Computed values

With r²SCAN molecular dynamics, we obtain for the recoil ejection of Zn from the surface of bare wurtzite ZnO(10-10) (kick 25° from the outward normal at a random open azimuth to the Zn atom, which has 3 Zn-O bonds to the surface and lies 0.34 Å below the highest atom, 1.34 nm² cell at 0 K, one trajectory after a recoil of 9.671 eV) an elevation of Zn relative to its starting height at an elapsed time of 11.55 fs of 0.55 Å, an elevation of Zn relative to its starting height at an elapsed time of 22.68 fs of 1.04 Å, an elevation of Zn relative to its starting height at an elapsed time of 35.76 fs of 1.53 Å, an elevation of Zn relative to its starting height at an elapsed time of 51.78 fs of 2.01 Å, an elevation of Zn relative to its starting height at an elapsed time of 72.76 fs of 2.51 Å and an elevation of Zn relative to its starting height at an elapsed time of 102.76 fs of 3.01 Å.